{"formula": "ordered Si0.5Ge0.5Cl2", "sg": "Pmn21", "xc": "r²SCAN+D3(BJ)", "energy of formation [eV/atom]": -1.05}